Simulation summary

Pd12AuBi3 (P4/mmm), Pt-on-Pd substitution (site 2 of 5), substitution level 1/24 | BEEF-vdW | density of states within about 0.4 eV of the Fermi level: 0.572 states/eV per atom
monoclinic aluminum niobate, Cd-on-Nb substitution, substitution level 1/6 | r2SCAN meta-GGA | lattice constant a: 12.20 Å | lattice constant b: 3.783 Å | lattice constant c: 6.552 Å | mean distance from the doped site to its 6 nearest neighbours: 2.208 Å | change in volume per atom: 2.043 %
Ti7As2S2 (Imm2), Se-on-S substitution, substitution level 1/6 | rMS-RPBEl (remark: doubtful: it includes the strain energy of another functional's geometry) | substitution energy: 0.68 eV
MgScCu4 (F-43m), neutral vacancy on the Mg sublattice, 48-atom cell, chemical potentials of the pure elements | HSE06 hybrid DFT (remark: doubtful: it includes the strain energy of another functional's geometry) | formation energy: 1.81 eV
UPb2TeO8 (P2_1/c), neutral vacancy on the O sublattice (site 2 of 4), 24-site supercell | r²SCAN+rVV10 | computed widest gap near the Fermi level: 1.188 eV | computed gap between filled and empty levels: 1.188 eV
SrNiCu2 (R-3m), (10-10) slab, thickness t = 3.6 Å | DFT (PBEsol) | work function: 4.15 eV
CoNiCuAl2 (P3m1), Pt-on-Cu substitution, substitution level 1/6 | SCAN (remark: doubtful: it includes the strain energy of another functional's geometry) | substitution energy: -1.36 eV
MoV4SSe9 (R3m), neutral vacancy on the vanadium sublattice (site 4 of 4), 45-atom cell, chemical potentials of the pure elements | PET-OMat-S (machine-learned potential) (remark: doubtful: it includes the strain energy of another functional's geometry) | formation energy: 3.89 eV
La2Rh3GaSi4 (P-4m2), neutral vacancy on the Rh sublattice (4-fold site), 30-atom cell, chemical potentials of the pure elements | PET-OMAD-S (machine-learned potential) | formation energy: 1.36 eV
ordered Hg0.25Zn0.75S0.75Se0.25 (P3m1), Ag-on-Hg substitution (next to 4 S), 25% Ag doping | DFT (PBEsol) | computed gap between filled and empty levels: 0.000 eV
InGa2P2As (Pmm2), S substituting for As (next to 4 Ga), 1 in 4 | DFT (PBEsol) | computed widest gap near the Fermi level: 0.560 eV | computed gap between filled and empty levels: 0.000 eV
Pt8GaCu7 (C2/m), middle pair | DFT (PBEsol) | density of states within about 0.4 eV of the Fermi level: 0.478 states/eV per atom
InAu2Sb (P4/mmm), (110) slab, thickness t = 5.6 Å | HSE06 hybrid DFT | work function: 4.35 eV
Ca5Ir3O12 (P-62m), B-on-O substitution (5-fold site), substitution level 1/24 | BEEF-vdW (remark: doubtful: it includes the strain energy of another functional's geometry) | substitution energy: 6.02 eV
ZnO (P3m1), neutral O vacancy (site 2 of 5), 30-atom cell, O-rich | DFT (PBEsol) | formation energy: 3.81 eV
CaFe4Al8 (I4/mmm), neutral Fe vacancy, 26-atom cell | r²SCAN+rVV10 | density of states within about 0.4 eV of the Fermi level: 0.469 states/eV per atom | spin polarisation near the Fermi level: -33.58 % | net spin moment of the cell: 13.88 μB | largest spin moment on one atom: 2.299 μB
Nb6VAl (Pm-3) | r2SCAN meta-GGA | density of states within about 0.4 eV of the Fermi level: 1.020 states/eV per atom
La4Pt3Au (Pmm2), neutral vacancy on the La sublattice (next to 4 Au and 3 Pt), 32-site supercell | r2SCAN meta-GGA | density of states within about 0.4 eV of the Fermi level: 0.742 states/eV per atom
TaWO4, (100) surface slab, ~8 Å slab cut parallel to {001} of the tetragonal parent structure, with Ru occupying the outermost Ta sites | DFT (PBEsol) | work function: 3.87 eV
diniobium carbide (Nb2C) (P-3m1), In-on-Nb substitution, substitution level 1/18 | r2SCAN meta-GGA | lattice constant a: 3.141 Å | lattice constant c: 4.996 Å | mean distance from the doped site to its 3 nearest neighbours: 2.453 Å | change in volume per atom: 0.857 %
MgCdSTe (I212121), Cl substituting for S, 1 in 8 | PBEsol+D3(BJ) (remark: doubtful: it includes the strain energy of another functional's geometry) | substitution energy: 0.87 eV
TaNb2W8 (C2/m), (001) surface, 6.9 Å film | vdW-DF-cx (remark: doubtful: it includes the strain energy of another functional's geometry) | surface energy: 4.07 J/m²
ordered La4SbTe2Se0.5S0.5 (C2/m) | DFT (PBEsol) | volume: 31.2 Å³ per atom
InGa2BP4 (Pm) | r2SCAN meta-GGA | mean distance from Ga to its 4 nearest neighbours: 2.359 Å | mean distance from In to its 4 nearest neighbours: 2.492 Å
CuAsSe2 (Pna2_1), (100) slab, thickness t = 3.8 Å | DFT-LDA | ionization energy: 5.25 eV
orthorhombic iridium monosilicide, (010) slab, thickness t = 8.1 Å | DFT-LDA | density of states within about 0.2 eV of the Fermi level: 0.503 states/eV per atom
CoAu2Zn5 (I4/mmm), (100) slab, thickness t = 3.9 Å | HSE06 hybrid DFT | work function: 4.33 eV
KAlSe2 (C2/c) | DFT (PBEsol) | onset of strong absorption (10 per μm): 3.699 eV | reflectance at 589 nm: 16.58 % | refractive index at 589 nm: 2.373 | extinction coefficient at 589 nm: 0.000 | refractive index at 193 nm: 2.179 | extinction coefficient at 193 nm: 1.928
Hf3Pt4Si4 (C2/m), Sb-on-Si substitution (next to 3 Hf and 6 Pt), substitution level 1/12 | DFT-LDA | density of states within about 0.4 eV of the Fermi level: 0.350 states/eV per atom
CaZrIr4Si4 (P4/mmm), Ge-on-Si substitution (site 2 of 2), substitution level 1/16 | r2SCAN meta-GGA | lattice constant a: 4.028 Å | lattice constant c: 9.920 Å | mean distance from the doped site to its 5 nearest neighbours: 2.473 Å | change in volume per atom: 0.425 %
SrLaGa2 (P-1), neutral Ga self-interstitial, 32-site supercell | HSE06 hybrid DFT | density of states within about 0.4 eV of the Fermi level: 0.482 states/eV per atom
CuIrS2 (R-3m) | HSE12s | computed band gap: 2.23 eV